| crystal | space group | case | lab value | theory | remark | result |
|---|---|---|---|---|---|---|
| Cd3SSeTe | P3m1, #156 | (11-20)-oriented surface, slab thickness = 6.6 Å | - | PET-MAD-S 1.6+D3(BJ) (machine-learned potential) | - | surface energy σ 0.46 J m⁻² |
| MgHfB4 | Pmmm | neutral Mg-on-Hf antisite, 24-atom cell, from the pure elements | - | DFT-PBE | doubtful: it includes the strain energy of another functional's geometry | E_form 2.86 eV |
| SnGeSi2O8 | C2 | - | - | DFT-PBEsol | - | total (electronic + ionic) dielectric constant 5.2 |
| tellurobismuthite (Bi2Te3) | - | two-dimensional (2D) nanosheet, 2L | - | r²SCAN+D4 | - | electron band mass 0.10 m0 |
| SnSiGe2 | I-42d | neutral Si vacancy, under -3% of biaxial strain in the (001) plane, 32-atom cell, from the pure elements | - | DFT-PBEsol | - | E_form 1.53 eV |
| delta3-MoN | - | - | a = 5.725, c = 5.608 Å (hexagonal, N superlattice) | DFT-PBEsol | - | unit cell dimension a 5.687 Å; cell parameter along the c axis 5.623 Å |
| monoclinic Ba2BiTaO6 | - | (010)-oriented surface, slab thickness = 6.1 Å | - | DFT-PBE | - | electron affinity χ 2.28 eV |
| lutetium niobium sulfide (LuNbS6) | Pm, #6 | two-dimensional (2D) nanosheet, 2L | - | SevenNet-l3i5+D3(BJ) (machine-learned potential) | - | cleavage energy E_cl 0.43 J m⁻² |
| SnSi4C3Ge2 | I-4m2 | - | - | DFT-PBEsol | - | V/N 15.2 Å³ per atom |
| indium arsenide (InAs) | - | (110)-cut slab, thickness: approx. 11 Å | - | DFT-HSE06 | - | calculated electronic band gap 1.29 eV |
| rock salt ZnO | Fm-3m, #225 | (110)-oriented surface, slab thickness = 13.8 Å | ZnO (wurtzite, P63mc): electron affinity = 4.35 eV | BLYP | - | electron affinity χ 4.97 eV |
| IrCoGeSi | P21, #4 | (100)-oriented surface, slab thickness = 14.1 Å | - | PET-OMAD-S (machine-learned potential) | - | surface energy σ 1.36 J m⁻² |
| intermetallic La3Al11 | C2/m, #12 | germanium on the aluminum site (12-fold site), on 1 of 22 sublattice sites | - | DFT (LDA) | - | electronic density of states near the Fermi level (within about 0.4 eV) 0.385 states/eV per atom |
| gallium telluride (GaTe) | - | germanium on the gallium site in a sheet, on 1 of 18 sublattice sites | - | DFT-PBEsol | - | unit cell dimension a 4.059 Å; distance between the outermost atomic planes 5.040 Å; ⟨d_NN⟩ (dopant site, 4-fold coordination) 2.673 Å; areal strain based on area per atom 0.263 % |
| orthorhombic GeS | Pnma | In substituting for Ge, 12.5% In | - | rev-vdW-DF2 | - | unit cell dimension a 10.77 Å; lattice parameter b 3.698 Å; cell parameter along the c axis 4.242 Å; ⟨d_NN⟩ (dopant site, 3-fold coordination) 2.696 Å; volumetric strain based on volume per atom 0.980 % |
| RuB2 | Pmmn | (100) surface, 7.1 Å film | - | PW91 | - | electronic density of states near the Fermi level (within about 0.2 eV) 0.288 states/eV per atom |